Crystal & Space group & Method & net magnetic moment μ [μB per atom] \\
\hline
Ba7SrTi8O24 & I4mm & r2SCAN+U & 0.00 \\